First-principles data

With PBEsol at r²SCAN's lattice, we obtain for Se_Si–F_i in Si (charge state +1, C1 symmetry) a F–Si bond length at the defect (64-site supercell, single k-point) of 1.637 Å.